Computed values

The magnesium-zinc pair (Mg_Ga–Zn_Ga) in monoclinic Ga2O3 (charge -1, spin 1/2, on the Ga site with 4 O at a mean 1.84 Å and the Ga site with 6 O at a mean 2.00 Å, about C1 symmetry, nucleus: Mg with 6 O at 2.01 to 2.14 Å, part of the defect, 2.07 Å from the atom with the most spin) was studied in DD-PBE0 on HSE06 geometries (remark: the isotropic part lacks core polarization), where its isotropic ²⁵Mg hyperfine coupling a equals 2.17 MHz and its axial ²⁵Mg hyperfine coupling b (A∥ = a + 2b) equals -0.28 MHz.
Within GGA-PBEsol, antipolar orthorhombic (Pbca) Hf0.5Zr0.5O2 doped with 3.12 cat.% Ba, charge-compensated by oxygen vacancies on 1.56% of the O sites (in-plane cell vectors of the polar phase's (111) plane scaled by +1% biaxial strain, own orientation of lowest energy, one special quasi-random Zr16Hf15BaO63 cell) (remark: not checked against measurements) is found to have a shortest edge of the pseudocubic cell of 5.050 Å, a middle edge of the pseudocubic cell of 5.110 Å and a longest edge of the pseudocubic cell of 5.281 Å.
Within DD-r²SCAN + one-dimensional multiphonon theory with HSE06 coupling, the magnesium-hydrogen pair (Mg_C–H_i) in C (space group Fd-3m) (M_tot = 2 μ_B at q = +1, M_tot = 1 μ_B at q = 0) (remark: from an extrapolated curve; such values missed their lab check badly, and real capture can be far faster) is found to have a direct multiphonon capture cross-section at 300 K (hole capture at charge 0) of 4.7e-23 cm².
Within rev-vdW-DF2, SiICH3 on the Sc/Si-terminated ScSi(010) surface (c < a < b setting) (remark: some starts fell apart, so it may be short-lived) is found to have a net Bader charge on the adsorbate of -0.66 e, a work function change on adsorption (one adsorbate per 1.16 nm²) of 0.88 eV and a highest harmonic wavenumber of the adsorbate of 2969 cm-1.